Computed values

Formula, Symmetry, System, Theory, Result
HgSb2Se2Cl2, "C2/m, no. 12", +2.4% biaxial strain in the (001) plane, PET-OMAD-S+D3(BJ) (machine-learned potential), strain energy 4.430 meV per atom; mean in-plane stress (negative in compression) 0.944 GPa
ordered AlAs0.8Sb0.2, "I-4m2, no. 119", "+1% uniaxial strain along [001], other dimensions held", MS1, calculated band gap 1.59 eV
AcScTeO6, "P312, no. 149", +2% uniaxial strain along [0001], r2SCANh, atomic volume 14.8 Å³ per atom
elemental silicon (Si), "P21/m, no. 11", at 2 GPa, DFT (r2SCAN), lowest ω_opt(Γ) (< 0 if imaginary) 80.43 cm⁻¹
Ga5AlSb6, "P31m, no. 157", -, DFT (r2SCAN), calculated band gap 0.45 eV
ordered In0.6Al0.4As0.2Sb0.8, "R3m, no. 160", -0.5% biaxial strain in the (0001) plane, DFT (LDA), calculated band gap 0.00 eV
Ag4CuSi, "P4/mmm, no. 123", -, DFT (PBEsol), formation energy 0.27 eV atom⁻¹
HgZn3STe3, P3m1, +1.6% biaxial strain in the (10-10) plane, hybrid DFT (HSE06), calculated band gap 0.40 eV